Calculated properties

With r2SCAN+rVV10, we obtain for a gain peak (mostly the antisymmetric stretch of H bonded to two Si) in the infrared difference spectrum (after less before, reacting groups only, field normal to the surface, 20 cm-1 line width) of the step Si2H6(g) → Si2H5* + H* (at the two atoms of one dimer (bare Si and bare Ge)) on clean Si(001)-2×1 (2.4 nm² cell) (remark: not checked against measurements; the product may have lower forms) an infrared intensity gained (per cell, as that of one line of the same height) of 100 km/mol. Calculations on a gain peak (mostly the O-H stretch of weakly hydrogen-bonded OH bonded to Si; the higher in wavenumber of 2 such) in the infrared difference spectrum (after less before, reacting groups only, field normal to the surface, 20 cm-1 line width) of the step O-H* + RuCpEt(CO)2 → O-Ru(C5H5)(CO)2* + C2H6 on α-cristobalite SiO2(101) with 4.9 single silanols per nm² (1.6 nm² cell) with r2SCAN+rVV10 (remark: not checked against measurements; the product may have lower forms) yield an infrared intensity gained (per cell, as that of one line of the same height) of 57 km/mol.